First-principles data

compound & symmetry & theory & remark & net moment [μB per atom] \\
\hline
Ac3MnSi5 (actinium manganese silicide) & Fdd2, no. 43 & r2SCAN meta-GGA & - & 0.42 \\
BeCo35O36 (beryllium cobalt oxide) & Pm, no. 6 & r2SCAN+U & - & 0.00 \\
Fe3Co2B2 (iron cobalt boride) & Cmmm, no. 65 & r2SCAN meta-GGA & - & 1.58 \\
LaEuNi4 & F-43m & r2SCAN meta-GGA & the magnetic order is undecided & 0.00 \\
zeta-phase Ta4C3 & - & r2SCAN meta-GGA & - & 0.00 \\
Fe5O8 (iron oxide) & P21/c, no. 14 & r2SCAN+U & - & 0.00 \\
Ba2MgPt2Cu & P-4m2 & DFT (PBEsol) & - & 0.00 \\
intermetallic NiPt6Al & P4/mmm, no. 123 & r2SCAN meta-GGA & - & 0.24 \\
Ac3AsS2 & I4/mmm, no. 139 & r2SCAN meta-GGA & - & 0.00 \\
Ti4Os5Ge (titanium osmium germanide) & R-3m, no. 166 & r2SCAN meta-GGA & - & 0.00 \\
Zr2NbN3 (zirconium niobium nitride) & P-3m1, no. 164 & DFT (PBEsol) & - & 0.00 \\
V2W2O11 (vanadium tungsten oxide) & Amm2, no. 38 & r2SCAN meta-GGA & - & 0.00 \\
BeAu2O3(OH)F & P21/m, no. 11 & r2SCAN+rVV10 & - & 0.00 \\
NaMo3B8 (sodium molybdenum boride) & C2/m, no. 12 & r2SCAN meta-GGA & - & 0.00 \\
ThMo6Se8 (thorium molybdenum selenide) & R-3, no. 148 & r2SCAN+rVV10 & - & 0.00 \\
Pr5Sn2Te2 (praseodymium tin telluride) & I4/mmm, no. 139 & r2SCAN meta-GGA & 4f moments left out; the magnetic order is undecided & 0.08 \\